{"formula": "Ga3In3P5As", "sg": "No. 8", "case": "1/1 superlattice", "xc": "PBEsol", "mean In–neighbor distance (4 nearest neighbors) [Å]": 2.519, "mean Ga–neighbor distance (4 nearest neighbors) [Å]": 2.417}
{"formula": "Al4GaInP2As4", "sg": "No. 25", "case": "2/2 superlattice", "xc": "PBE", "mean In–neighbor distance (4 nearest neighbors) [Å]": 2.598}
{"formula": "In6P5As", "sg": "No. 8", "xc": "PBEsol", "mean In–neighbor distance (4 nearest neighbors) [Å]": 2.559}
{"formula": "InTlY2O2Se2", "sg": "No. 25", "case": "1/1 superlattice", "xc": "PBE", "mean In–neighbor distance (4 nearest neighbors) [Å]": 2.906}